Calculated properties

formula & space group & functional & remark & energy of mixing from Be and Mg in the P63/mmc structure [meV/atom] \\
\hline
MgBe & Pmma, No. 51 & PBE & doubtful: the cell and its end members may not have kept one structure & 339.2 \\
Mg$_{3}$Be & P6$_{3}$/mmc, No. 194 & PBE & doubtful: the cell and its end members may not have kept one structure & 244.5 \\